compound & symmetry & system & functional & remark & ¹⁷⁷Hf isotropic hyperfine parameter a$_{iso}$ [MHz] & ¹⁷⁷Hf anisotropic hyperfine parameter b (A∥ = a + 2b) [MHz] \\
\hline
monoclinic HfO2 & P21/c & In on Hf's site, charge +1, spin 1, about C1 symmetry, nucleus: Hf with 7 O at 2.07 to 2.19 Å, 3.7 Å from the atom with the most spin & PBEsol on HSE06 geometries & a lower, rearranged state exists; the isotropic part lacks core polarization & -9.30 & 0.26 \\